Computed values

a-InGaO (In:Ga = 1:2), O atom (bonded to 1 In and 3 Ga; 3.92 Å from the defect) at an O vacancy (charge +2; the missing O was bonded to 1 In and 2 Ga; nearest metals Ga at 1.7 Å, Ga at 2.0 Å, In at 2.5 Å, Ga at 3.0 Å and Ga at 3.0 Å) | HSE06 on r2SCAN geometries (remark: such values missed their lab check; a learned potential made the glass) | quadrupole coupling C_Q of ¹⁷O -1.80 MHz
bare C54-TiSi2(001), N atom (bonded to 2 C and Si; one of 3 alike) of intact adsorbed SiH(NMe2)3, coverage 0.64 per nm² | PBEsol ΔSCF on r2SCAN+rVV10 geometries (remark: its lab check passed, but had no case like this; the thin slab distorts; the surface is metastable, as it has a lower form; the hole is probably overscreened in this small cell) | core-level N 1s binding energy (from the Fermi level, calibrated to one measured line) 399.48 eV
slab of orthorhombic Hf₀.₅Zr₀.₅O₂ between the (001) faces of two tungsten electrodes, Zr atom (bonded to 6 O at 2.07 to 2.53 Å and 1 H at 2.31 Å; bonded to the added H; 2.5 Å into the orthorhombic Hf0.5Zr0.5O2 from the electrode's outer plane that the polarization points away from) at interstitial H (1.5 Å into the orthorhombic Hf0.5Zr0.5O2 from the electrode's outer plane that the polarization points away from) in a stack | r2SCAN meta-GGA (remark: one small model of the interface) | Bader charge of Zr (ground state) 2.39 e | gain of electrons on the atom with a core hole (in the bands within about 1 eV of the Fermi level) 0.60
beta-Ga₂O₃ [C2/m, no. 12], Zr_Ga-Oᵢ complex, 0 charge state, spin-1/2, at the Ga site with 6 O neighbors at an average distance of 2.00 Å, near-C1 symmetry | PBEsol on HSE06 geometries (remark: this charge is never the stable one) | net spin on all the Ga atoms -0.01 electrons | net spin on all the O atoms 1.02 electrons | net spin on all the Zr atoms -0.01 electrons
uncovered (0001) face of titanium, Cl atom (bonded to 3 Ti of the surface) of the adsorbed product of the step MoCl5 → MoCl4* + Cl*, surface coverage 0.84 nm⁻² | RPBE ΔSCF on r2SCAN+rVV10 geometries (remark: not checked against measurements; the product may have lower forms) | core-level Cl 2p3/2 binding-energy shift (relative to Cl bonded to H in gaseous HCl, after adding the adsorbate-free surface's work function) -3.46 eV
hexagonal La₂O₃, Sb_La defect, M_tot = 0 μ_B at q = 0, M_tot = 1 μ_B at q = -1 | HSE06 hybrid DFT (remark: one charge is never the lowest (negative U); the host also self-traps holes; such energies were too low in their lab check) | vertical emission energy if radiative (hole capture at charge -1) 2.53 eV
Aurivillius-phase SrBi2Ta2O9 [Cmc21], interstitial Ar | r2SCAN with HSE06 band edges (remark: the carriers may be the host's own; a lower state may be missing; the guest may have taken a host atom's site; a further charge may be stable) | highest stable charge 2 e
ScCp2Cl adsorbed on Al/Sc-terminated Al3Sc(111) precovered with 15.3 Al per nm², 2.03 nm² cell | r2SCAN+rVV10//rev-vdW-DF2 (remark: the same calculation in rev-vdW-DF2 missed its lab check on clean surfaces; the surface itself rearranges; the layer rearranges into a higher form than its reference, and a lower one may exist; it binds differently on the clean surface) | change in adsorption energy from the clean surface (positive if weaker) -0.16 eV
BN [F-43m, no. 216], Mg_B-Hᵢ complex, +1 charge state, S = 1/2, symmetry close to Cs | PBEsol on HSE06 geometries (remark: probably depends on the cell's size) | net spin on all the B atoms 0.04 electrons | net spin on all the H atoms 0.00 electrons | net spin on all the Mg atoms 0.02 electrons | net spin on all the N atoms 0.94 electrons
an O vacancy with added N near the interface of monoclinic HfO2(001) on amorphous SiO2, 1.5 Å into the monoclinic HfO2 from interface 1 | HSE06 hybrid DFT (remark: one site in one model; includes a wider rearrangement of the stack; not checked against measurements) | binding energy (positive if bound) relative to a free N atom (charge +1 before and after) 4.16 eV
reaction Ti(CH₃)Cl₃* + AlH₂* → Ti(CH₃)Cl₂* + AlH₂Cl* on the Al-terminated Al₃Ti(110) surface | rev-vdW-DF2 | Ti-Cl distance in the transition state (breaking bond) 3.39 Å | Cl-Al distance in the transition state (forming bond) 2.35 Å | magnitude of the transition state's imaginary frequency (rigid slab) 34 cm-1 | net Bader charge on the adsorbate in the transition state -2.05 e | zero-point correction to the forward barrier 0.00 eV
non-crystalline In–Ga–Zn oxide with [In]:[Ga]:[Zn] = 10:1:1, defect-free, melt-quenched sample 6 | HSE06 ΔSCF on r2SCAN geometries (remark: such values missed their lab check; a learned potential made the glass) | change in the mean binding-energy difference O 1s less In 3d (relative to crystalline In2O3) -0.07 eV | change in the mean binding-energy difference O 1s less Ga 2p (relative to crystalline β-Ga2O3) -0.54 eV | change in the mean binding-energy difference O 1s less Zn 2p (relative to crystalline ZnO) -0.44 eV
HNMe2 adsorbed on amorphous Si3N4 with 4.3 F and 4.3 NH per nm², coverage 0.86 per nm², intact | rev-vdW-DF2//r2SCAN+rVV10 (remark: not checked against measurements; one small patch, and a learned potential made the glass; the surface is metastable, as it has a lower form) | adsorption energy (negative if bound) -1.02 eV
MgO(111) after surface hydroxylation, with 13.1 OH/nm² in bridging positions, C atom (bonded to 3 H and In; one of 3 alike) of intact adsorbed InMe3, surface coverage 1.09 nm⁻² | r2SCAN+rVV10 | bond length C-H 1.09 Å | bond length C-In 2.20 Å | height above the adsorbate-free surface's top heavy atom 3.0 Å
*Zr(CH₃)₂ + *H → *Zr(CH₃) + *CH₄ on ZrAl₃(110) (D0₂₃, Al-terminated) | rev-vdW-DF2 (remark: the saddle is only one stage's, and another may be higher; DFT didn't follow the whole path) | Zr-C distance in the transition state (breaking bond) 2.37 Å | C-H distance in the transition state (forming bond) 1.59 Å | magnitude of the transition state's imaginary frequency (rigid slab) 1019 cm-1 | net Bader charge on the adsorbate in the transition state -0.26 e | zero-point correction to the forward barrier -0.02 eV
GeH(GeH₃)(SiH₃)-SiH₃ + H₂O₂ reaction in water (Ge–Si bond oxidation, cluster model of SiGe), alternative path (not the lowest found) via multi-step oxidation, 3 extra explicit waters, 1 M etchant | LC-ωPBE-D3(BJ)/SMD//B3LYP-D4 (remark: this method missed its lab check; ωB97M-V's barriers for Ge and SiGe are far above those from measured etch rates) | Gibbs energy barrier at 25 °C (largest rise from the reactants or any minimum reached first) 153.9 kJ/mol
amorphous-phase Ta₃N₅, reaction Ta-N + H2 → Ta-H + H-N of one molecule with one Ta-N bond, one typical site: 2.01 Å bond, attacked Ta with 6 N neighbors, leaving N with 4 Ta neighbors, angles to the bond 87°, 94° and 152° | transition-state theory on r2SCAN+rVV10 (remark: not checked against measurements; a learned potential made the glass; the attacked bond doesn't fully break; no tunnelling or back reaction) | log10 of the prefactor in s⁻¹ (including the zero-point term, 25 °C) 12.8 | log10 of the prefactor in s⁻¹ (including the zero-point term, 400 °C) 12.4 | log10 of the prefactor in s⁻¹ (including the zero-point term, 900 °C) 12.1
a free-standing (001) film of 6 cation layers cut from polar orthorhombic (Pca21) Hf0.5Zr0.5O2, polar axis c, Hf and Zr in alternate planes, 1×2 cell, with 1 × (F⁻ added on the positive face and O replaced by F on the negative face) per 53 Å² cell | one-shot HSE06 on r2SCAN+rVV10 orbitals and geometries (remark: not checked against measurements; includes the effect of the field from its faces' net charge; rough, as the bare film leaves this phase) | energy change from the bare film (per pair of charges put on the faces, taking up HF and giving off H2O, negative if favorable) -0.063 eV
Ni(tmeda)Cl₂(ads) + AlI₃(ads) → Ni(tmeda)Cl(ads) + AlClI₃(ads) on NiAl(100) with Al termination, tmeda: tetramethylethylenediamine | harmonic transition-state theory on RPBE//rev-vdW-DF2 (remark: the barrier may be far too high, as the path may not begin at the reactant's lowest pose; only an estimate, as no saddle converged; further bonds break past the saddle) | log10 of the forward rate constant in s⁻¹ (200 °C, per site at unit coverages) 12.9 | log10 of the forward rate constant in s⁻¹ (300 °C, per site at unit coverages) 13.0 | log10 of the forward rate constant in s⁻¹ (400 °C, per site at unit coverages) 13.0
a-InGaO (In:Ga = 1:5), O atom (bonded to 1 In and 2 Ga; 3.10 Å from the defect) at interstitial H (charge +1; as a hydroxyl; nearest metals Ga at 2.4 Å, In at 2.6 Å, Ga at 2.7 Å, Ga at 2.9 Å and Ga at 3.0 Å) | r2SCAN meta-GGA (remark: not checked against measurements; a learned potential made the glass; without the cell's charged background, about 0.2 eV higher per unit of positive charge; with the core hole its sign may differ) | initial-state O 1s binding-energy shift (relative to its element's mean in the defect-free film) -0.33 eV | initial-state O 1s binding-energy shift (relative to the same atom without the defect) -0.01 eV
Cl-terminated Si₀.₅Ge₀.₅(100)-(2×1) (one Cl per dimer atom), one impact of a neutral 15 eV Ar atom, 0° incidence, line of flight 0.53 Å from Cl located 2.0 Å above the top and 1.22 Å from Ge located at the top, surface temperature 0 K, depths relative to the host's highest atom, below positive | r2SCAN molecular dynamics (remark: one trajectory, not a mean) | kinetic energy of the slab (at 194.8 fs) 3.12 eV | kinetic energy of the slab (at 320.8 fs) 3.67 eV
a-InGaO (In:Ga = 2:1), O atom (bonded to 2 In and 1 Ga; to 2 In and 2 Ga without the defect; 2.83 Å from the defect) at interstitial H (charge +1; as a hydroxyl; nearest metals In at 2.5 Å, In at 2.6 Å, In at 2.8 Å, Ga at 2.9 Å and In at 3.0 Å) | r2SCAN meta-GGA (remark: not checked against measurements; a learned potential made the glass; includes a lasting rearrangement of the glass; without the cell's charged background, about 0.2 eV higher per unit of positive charge; with the core hole its sign may differ) | initial-state O 1s binding-energy shift (relative to its element's mean in the defect-free film) -0.17 eV | initial-state O 1s binding-energy shift (relative to the same atom without the defect) -0.49 eV
alpha-quartz SiO₂, Al_Si-Ga_Si complex, charge -1, spin 1/2, about C1 symmetry, nucleus: O with 1 Si at 1.58 Å and 1 Al at 1.71 Å, 2.71 Å from the atom with the most spin | r2SCAN on HSE06 geometries (remark: in a test radical the isotropic part was over 25% off the all-electron value) | isotropic ¹⁷O hyperfine coupling a -12.2 MHz | axial ¹⁷O hyperfine coupling b (A∥ = a + 2b) -10.1 MHz
hydroxylated anatase TiO2(001), with 4.7 terminal OH per nm², surface O atom (bonded to 2 Ti, and to Hf of the adsorbate; 1.0 Å below the adsorbate-free surface's top heavy atom; one of 2 alike) beside intact adsorbed Hf(NMe2)4, coverage 0.78 per nm² | r2SCAN+rVV10 (remark: the real surface's full reconstruction is left out; at best metastable, as a reacted form is lower) | shortest bond length O-Ti 1.92 Å | longest bond length O-Ti 1.98 Å | bond length O-Hf (to the adsorbate) 2.22 Å
thermal ALD of NiSi on Ni/Si-terminated NiSi(010) (axes b < a < c) from Ni(acac)2, then SiHCl3, then H2, doses: 10 Pa for 2 s then 100 Pa for 10 s then 100 Pa for 10 s, with 5 s purges, acac: acetylacetonate | a mean-field microkinetic model on optB88-vdW//rev-vdW-DF2 (worse than guessing on published processes) (remark: this model missed its lab check; the precursor already loosens a ligand as it lands; the model has no sink for the precursor's carbon, so any that stays limits growth; some by-products' volatility is assumed; saturation is unsure, as dense layers rebuild the surface; no growth of NiSi, with solid SiO2 favoured; that may be false, as this functional puts deposition too far uphill) | net Ni growth per cycle (400 °C) -0.011 atoms/nm² | net Si growth per cycle (400 °C) -0.011 atoms/nm²
wurtzite AlN [P63mc], C on N's site next to Hf on Al's site, charge +1, spin 1/2, about C3v symmetry | r2SCAN on HSE06 geometries | net spin on all the Al atoms 0.02 electrons | net spin on all the C atoms 0.63 electrons | net spin on all the Hf atoms 0.13 electrons | net spin on all the N atoms 0.22 electrons
VN [Fm-3m, no. 225], (111)[11-2] shear loading, all other σij = 0 | r2SCAN meta-GGA (remark: in r2SCAN the structure is unstable, or nearly so, even before it's strained) | shortest V-N distance (among the unstrained crystal's neighbours, at the highest stress) 1.82 Å | longest V-N distance (among the unstrained crystal's neighbours, at the highest stress) 2.43 Å
amorphous HfO₂ on single-layer WSe₂, O atom (bonded to 3 Hf at 2.08 to 2.21 Å; 3.9 Å from the defect's centre; 2.8 Å into the amorphous HfO2 from the interface) at an O vacancy (charge 0; 1.5 Å into the amorphous HfO2 from the interface) in a stack | HSE06 on HSE06+D3(BJ) geometries (remark: one small model of the interface) | intrinsic-atomic-orbital (IAO) charge of O (ground state) -0.83 e
wurtzite GaN, Si_Ga-V_Ga complex, M_tot = 1 μ_B at q = +1, M_tot = 2 μ_B at q = 0 | r2SCAN meta-GGA (remark: the spin is unsure; may be a broken-symmetry spin state; such values missed their lab check) | relaxation energy (charge +1, from the geometry of charge 0) 0.36 eV | Huang Rhys factor (charge +1, from the geometry of charge 0) 8.3 | effective phonon energy (charge +1, along the +1/0 configuration coordinate) 32 meV | relaxation energy (charge 0, from the geometry of charge +1) 0.33 eV | Huang Rhys factor (charge 0, from the geometry of charge +1) 7.9 | effective phonon energy (charge 0, along the +1/0 configuration coordinate) 30 meV
rhombohedral Bi₂Te₃, Na_Bi defect | r2SCAN+rVV10 | distance from the Na atom to its nearest neighbour, Te (charge -2) 3.11 Å | displacement of the Na atom from the lattice site (charge -2) 0.03 Å
initially bare Mo(211), after adsorbing 16.5 Br per nm², reaction Br(g) → Br(surface), 0.97 nm² cell | r2SCAN+rVV10 (remark: this method missed its lab check; a rebuilt layer, which a real surface needn't reach; r2SCAN+rVV10's magnetism here may be an artefact) | mean reaction energy (from zero up to this coverage) -2.87 eV
near-interfacial Ag_i defect in an a-HfO₂/a-InGaZn₄O₇ stack, depth 3.7 Å in amorphous InGaZn₄O₇ measured from interface 2, bonds to 4 O in the +5 charge state and to 3 O and 3 Zn in the +1 state | HSE06 hybrid DFT (remark: one site in one model; a metastable level; the glass itself may hold the carrier; includes a wider rearrangement of the stack; involves a charge at which the stack's own anions bond to each other; the defect moves or rebonds away from this site; its depth differs with its charge) | transition level above valence band of amorphous HfO2 (+3/+2) 1.55 eV | transition level below conduction band of amorphous HfO2 (+3/+2) 4.01 eV